First-principles data

With PET-OMat-S (machine-learned potential), we obtain for VZrTi2O8 in C222 (remark: doubtful: the cell and its end members may not have kept one structure) an E_mix (ref. TiVO4 and TiZrO4, both I-4m2) of 10.87 meV per atom.